Calculated properties

Calculations on an N vacancy near the interface of Si$_3$N$_4$ on the polar faces of GaN (4.0 Å into amorphous Si$_3$N$_4$ from interface 2 (N face, (000-1), of GaN), site bonded to 3 Si, E$_F$ at the GaN VBM, relative to N$_2$ molecules) with DFT-r2SCAN (remark: one site in one model; not checked against measurements) yield a formation energy (charge +2) of -0.83 eV, a formation energy (charge +1) of -0.12 eV and a formation energy (charge 0) of 2.92 eV. With r²SCAN-D4//ωB97X-D3(BJ), we obtain for the formation of the SbF⁺/O⁻ ion pair in electron collisions with free SbOF molecules (remark: not checked against measurements) a thermochemical threshold energy at 0 K of 11.98 eV. With DFT-r2SCAN, we obtain for rock salt-type Ga$_{0.75}$Sc$_{0.25}$N:Y (8.33% of cations) (no applied stress, one SQS realization with cell contents Ga$_{32}$Sc$_{12}$Y$_4$N$_{48}$) (remark: the same calculation in HSE06 missed its lab check) a computed band gap (counting any defect levels) of 1.92 eV. Calculations on an O atom (bonded to 2 In, 1 Ga and 1 Zn; 3.23 Å from the defect) at an O vacancy (charge +2; the missing O was bonded to 4 In; nearest metals In at 2.4 Å, In at 2.6 Å, In at 2.6 Å, In at 2.7 Å and Ga at 3.8 Å) in a-InGaZnO (In:Ga:Zn = 3:2:1) with LAK on r²SCAN geometries (remark: such values missed their lab check; a learned potential made the glass) yield a quadrupole coupling C_Q of ¹⁷O of 2.02 MHz. With DFT-r2SCAN, we obtain for an O atom (bonded to 1 In and 2 Ga; 2.68 Å from the defect) at interstitial H (charge -1; as a hydroxyl; nearest metals Zn at 2.3 Å, Ga at 2.3 Å, Zn at 2.6 Å, Zn at 2.7 Å and In at 2.7 Å) in a-InGaZnO (In:Ga:Zn = 4:2:3) (remark: such values missed their lab check; a learned potential made the glass; metals trap two of the electrons, and in HSE06 such forms are almost never as stable as charge +1) a quadrupole coupling C_Q of ¹⁷O of 4.91 MHz and a field-gradient asymmetry η of 0.14. Calculations on the reaction O-H* + HfCp(OMe)3 → O-Hf(OMe)3* + CpH (HfCp(OMe)3 = (cyclopentadienyl)trimethoxohafnium) at a full inhibitor layer of bis(dimethylamino)dimethylsilane (bound by SiMe2(NMe2)2 + H* → SiC4H12N* + C2H7N; 1.7 per nm²), less one molecule per cell, on amorphous HfO$_2$ with 6.7 OH per 100 Å² of surface (surface cell area 1.19 nm²) with HSE06-D3(BJ)//r²SCAN+rVV10 (remark: not checked against measurements; one patch of a glass that a learned potential made) yield a reaction energy (from the separated reactants to the adsorbed products) of -1.40 eV and a reaction energy (from the separated reactants to the separated products) of -0.79 eV. Calculations on a surface Ni atom (bonded to 5 Si, and to Se of the adsorbate; level with the adsorbate-free surface's top heavy atom) beside reacted H2Se (split into Se (on Ni and Si) and 2 × H (on Si)) on pristine (010) facet of Pnma NiSi (smallest lattice constant b) (surface coverage 0.89 nm⁻²) with r²SCAN+rVV10 (remark: the thin slab distorts; the surface is metastable, as it has a lower form; other products may be lower) yield a shortest bond length Ni-Si of 2.31 Å, a longest bond length Ni-Si of 2.56 Å and a bond length Ni-Se (to the adsorbate) of 2.37 Å. With r²SCAN+rVV10, we obtain for an isolated slab with 6 metal-atom layers built from bulk P42/nmc Hf$_{0.5}$Zr$_{0.5}$O$_2$ in the (110) orientation (indices based on a 3.6 × 3.6 × 5.2 Å unit cell, alternating Hf/Zr layers, 2 NH substituted for O per 26 Å² on each side) (remark: not checked against measurements; it may have no barrier to the lower form; only metastable) an effective coordination number in cation layer 1 (counted from the surface, mean of both faces) of 4.9, an effective coordination number in cation layer 2 (counted from the surface, mean of both faces) of 6.6 and an effective coordination number in cation layer 3 (counted from the surface, mean of both faces) of 6.6. Calculations on the etch step (*N)2(*NH)Si(NH2) + HF(g) → (*N)2(*NH)SiF + NH3(g) (HF replacing NH2, with a neighbouring group of the surface as the proton's relay) on β-Si$_3$N$_4$(0001) surface with 6.0 NH$_2$ and 6.0 NH groups per nm² (1.50 nm² supercell) with r²SCAN+rVV10 yield a zero-point correction to the adsorption energy before reaction of 0.08 eV and a zero-point correction to the reaction energy (from the separated reactants to the separated products) of 0.01 eV. With HSE06-D3//r²SCAN+rVV10, we obtain for acetylacetone (enol) adsorbed on dried amorphous SiO2, with strained, exposed Si and 1.4 free OH per nm² (non-dissociative adsorption, θ = 0.69 nm⁻²) (remark: the same calculation in r2SCAN+rVV10 missed its lab check; one small patch, and a learned potential made the glass; the surface is metastable, as it has a lower form; at best metastable, as a reacted form is lower in r2SCAN+rVV10) an adsorption energy (negative if bound) of -1.75 eV. Calculations on the gas-phase ligand exchange Ir(EtCp)(chd) + AlCl3 → Ir(chd)Cl + Al(EtCp)Cl2 (chd: 1,3-cyclohexadiene) with ωB97X-D3(BJ) yield a reaction entropy at 298 K and 1 bar of 29.8 J/(mol K) and a zero-point contribution to the reaction enthalpy of -0.3 kJ/mol. Calculations on an O atom (bonded to 1 In, 2 Ga and 1 Zn; 3.20 Å from the defect) at an O vacancy holding one H (charge -1; as H on metal; the missing O was bonded to 1 In, 1 Ga and 2 Zn; nearest metals Zn at 1.9 Å, Zn at 2.1 Å, In at 2.7 Å, Ga at 2.7 Å and Zn at 3.1 Å) in amorphous InGaZnO4 with DFT-r2SCAN (remark: such values missed their lab check; a learned potential made the glass; metals trap two of the electrons, and in HSE06 such forms are almost never as stable as charge +1) yield a quadrupole coupling C_Q of ¹⁷O of -3.14 MHz and a field-gradient asymmetry η of 0.54.